DFT results

* indium disilicate (110) (C2/m) covered by calcium stannate (0001) (R-3): r2SCAN+rVV10 with HSE06 band edges valence offset (film less substrate) 0.54 eV, conduction offset (film less substrate) 0.57 eV
* indium monoselenide (0001) (P63/mmc) covered by lithium hydride (100) (Fm-3m): r2SCAN+rVV10 with HSE06 band edges valence offset (film less substrate) 0.49 eV, conduction offset (film less substrate) 3.34 eV
* germanium(110) (Fd-3m) covered by bismuth ferrite (11-20) (R3c): r2SCAN+rVV10 with HSE06 band edges valence offset (film less substrate) -2.51 eV, conduction offset (film less substrate) 0.20 eV
* Sc4C3(100) (I-43d) covered by antimony triiodide (10-11) (R-3): r2SCAN+rVV10 with HSE06 band edges valence offset (film less substrate) -2.00 eV, conduction offset (film less substrate) -0.78 eV
* cadmium germanium arsenide (110) (I-42d) covered by magnesium germanium arsenide (110) (I-42d), fit 3: hybrid DFT (HSE06) (remark: this method missed its lab check) valence offset (film less substrate) -0.28 eV, conduction offset (film less substrate) 0.79 eV
* lanthanum fluorosulfide (001) (P4/nmm) covered by boron nitride (0001) (P63/mmc): r2SCAN+rVV10 with HSE06 band edges valence offset (film less substrate) 0.04 eV, conduction offset (film less substrate) 3.20 eV
* Cm ScAl3N4(010) [wurtzite (11-20)] on I4/mmm Bi2O2Se(112): r2SCAN+rVV10 with HSE06 band edges valence offset (film less substrate) -0.90 eV
* barium hydride bromide (101) (P4/nmm) covered by AlGaAs2(100) (P-4m2) [zincblende (110)]: r2SCAN+rVV10 with HSE06 band edges valence offset (film less substrate) 2.39 eV, conduction offset (film less substrate) 0.06 eV
* SiGe(110) (F-43m) covered by aluminum arsenide (110) (F-43m): r2SCAN+rVV10 with HSE06 band edges valence offset (film less substrate) -0.97 eV, conduction offset (film less substrate) 0.00 eV
* Cu2CdSnTe4(001) (I-42m) covered by hafnium disulfide (0001) (P-3m1): r2SCAN+rVV10 with HSE06 band edges valence offset (film less substrate) -1.54 eV, conduction offset (film less substrate) -0.20 eV
* SiGe(110) (F-43m) covered by lanthanum nitride (100) (Fm-3m): r2SCAN+rVV10 with HSE06 band edges valence offset (film less substrate) -0.85 eV, conduction offset (film less substrate) -1.22 eV
* AlGaAs2(100) (P-4m2) [zincblende (110)] covered by SrMg2N2(0001) (P-3m1): r2SCAN+rVV10 with HSE06 band edges valence offset (film less substrate) -0.12 eV, conduction offset (film less substrate) 1.07 eV
* potassium hexafluorosilicate (111) (Fm-3m) covered by indium monoselenide (0001) (P-6m2): r2SCAN+rVV10 with HSE06 band edges valence offset (film less substrate) 4.01 eV, conduction offset (film less substrate) -5.09 eV
* I-42d MgSiAs2(110) on I-42d CdSiAs2(110): r2SCAN+rVV10 (remark: not checked against measurements) valence offset (film less substrate) -0.36 eV, conduction offset (film less substrate) -0.02 eV
* I-42d AgAlSe2(101) on I-42d CuInSe2(101): r2SCAN+rVV10 with dielectric-dependent hybrid r2SCAN band edges (remark: not checked against measurements) valence offset (film less substrate) -0.98 eV, conduction offset (film less substrate) 1.02 eV
* Ba2PdF6(100) (Cmce) covered by tetracalcium trialuminate (100) (I-43m): r2SCAN+rVV10 with HSE06 band edges valence offset (film less substrate) 0.17 eV, conduction offset (film less substrate) 1.74 eV
* Fd-3m Ge(110) on P-4m2 InGaAs2(112) [zincblende (110)], fit 3: r2SCAN+rVV10 with HSE06 band edges (remark: not checked against measurements) valence offset (film less substrate) 0.39 eV, conduction offset (film less substrate) 0.50 eV
* gallium arsenide (100) (F-43m) covered by Ga2AsP(001) (P-4m2) [zincblende (100)], fit 2: hybrid DFT (HSE06) (remark: not checked against measurements) valence offset (film less substrate) -0.19 eV, conduction offset (film less substrate) 0.24 eV
* tin dioxide (101) (P42/mnm) covered by tellurium(10-10) (P3121): r2SCAN+rVV10 with HSE06 band edges valence offset (film less substrate) 2.81 eV, conduction offset (film less substrate) 0.37 eV
* barium titanate (11-20) (R3m) covered by BaZrN2(001) (P4/nmm): r2SCAN+rVV10 with HSE06 band edges valence offset (film less substrate) 3.11 eV, conduction offset (film less substrate) 1.43 eV
* lead sesquioxide (10-1) (P21/c) covered by niobium iron antimonide (110) (F-43m): r2SCAN+rVV10 with HSE06 band edges valence offset (film less substrate) 1.11 eV, conduction offset (film less substrate) 0.38 eV
* gallium arsenide (110) (F-43m) covered by barium ditelluride (112) (I4/mcm): r2SCAN+rVV10 with HSE06 band edges valence offset (film less substrate) 0.31 eV, conduction offset (film less substrate) 0.09 eV
* Ag2GeS3(010) (Cmc21) covered by AgScSe2(10-10) (P-3m1): r2SCAN+rVV10 with HSE06 band edges valence offset (film less substrate) 0.35 eV, conduction offset (film less substrate) 0.08 eV
* P42/nmc HfO2(101) on R-3m Bi2Se3(0001): r2SCAN+rVV10 with HSE06 band edges valence offset (film less substrate) -2.40 eV
* terbium arsenate (110) (I41/amd) covered by Cu2HgSiSe4(110) (Pmn21): r2SCAN+rVV10 with HSE06 band edges (remark: 4f levels left out) valence offset (film less substrate) 3.52 eV, conduction offset (film less substrate) -1.44 eV
* gallium antimonide (100) (F-43m) covered by lanthanum phosphide (100) (Fm-3m): r2SCAN+rVV10 with HSE06 band edges valence offset (film less substrate) -0.72 eV, conduction offset (film less substrate) -1.26 eV
* P-3m1 HfSe2(0001) on P-3m1 CaMg2Bi2(0001): r2SCAN+rVV10 with HSE06 band edges valence offset (film less substrate) -0.95 eV, conduction offset (film less substrate) -0.52 eV
* beryllium telluride (100) (F-43m) covered by gallium arsenide (100) (F-43m), fit 2: r2SCAN+rVV10 with HSE06 band edges valence offset (film less substrate) 0.01 eV
* lead telluride (100) (Fm-3m) covered by barium sulfide (100) (Fm-3m): r2SCAN+rVV10 with HSE06 band edges valence offset (film less substrate) -1.87 eV
* BaAgSb(11-20) (P63/mmc) covered by CaMg2Sb2(0001) (P-3m1): r2SCAN+rVV10 with HSE06 band edges valence offset (film less substrate) -0.60 eV, conduction offset (film less substrate) 0.22 eV
* PrSF(001) (P4/nmm) covered by SrN6(011) (Fddd): r2SCAN+rVV10 with HSE06 band edges (remark: 4f levels left out) valence offset (film less substrate) -0.80 eV, conduction offset (film less substrate) 2.04 eV
* beryllium telluride (100) (F-43m) covered by barium germanate (001) (P212121): r2SCAN+rVV10 with HSE06 band edges valence offset (film less substrate) -4.00 eV, conduction offset (film less substrate) -0.88 eV